Simulation summary

crystal  symmetry  system  theory  minimum B–Te interatomic distance in charge state 0 [Å]  distance of the B atom from the lattice site, charge 0 [Å]
BiSbTe3  P2/m, No. 10  B_Sb center, an ordered alloy  hybrid DFT (HSE06)  2.17  1.28